At the r²SCAN level, AgTaMoS$_4$ in Cmcm shows a formation energy of -0.93 eV/atom. At the r2SCAN+rVV10 level, Sr$_6$Nb$_2$O$_{11}$ in P1 shows a formation energy of -3.13 eV/atom. According to GGA-PBEsol, BaTi2O5 in C2 has a formation energy of -3.19 eV/atom. At the HSEsol level, ThZrO$_4$ in P2$_1$ shows a formation energy of -3.79 eV/atom. According to r2SCAN+rVV10, Ba$_2$In$_2$Te$_3$ in I2$_1$3 has a formation energy of -1.19 eV/atom. At the r²SCAN level, BaMoO2F4 in P1 shows a formation energy of -3.14 eV/atom. At the r²SCAN level, Ni$_9$IrPt$_2$ in C2/m shows a formation energy of -0.06 eV/atom. According to r²SCAN, Na$_2$La$_{14}$Ge$_7$Te$_8$ in R$\bar{3}$m has a formation energy of -1.45 eV/atom. At the r2SCAN+rVV10 level, Na$_3$Sn$_2$GeP$_3$ in P31m shows a formation energy of -0.36 eV/atom. According to r2SCAN+rVV10, Bi$_2$Po in P2$_1$/m has a formation energy of 0.05 eV/atom. According to r2SCAN+rVV10, Na2Yb9Sn3O4 in Cmmm has a formation energy of -1.79 eV/atom. At the r2SCAN+rVV10 level, HgGa2SnP4 in I-4 shows a formation energy of -0.24 eV/atom. At the r²SCAN level, indium orthoborate in P$\bar{6}$2c shows a formation energy of -2.22 eV/atom. According to r²SCAN, Mn$_4$TiN$_5$ in I4/mmm has a formation energy of -0.85 eV/atom. According to r2SCAN+rVV10, NaCd2GaTe4 in I-42m has a formation energy of -0.58 eV/atom. At the r²SCAN level, NaMgZnBeScSe$_5$ in Pm shows a formation energy of -1.34 eV/atom.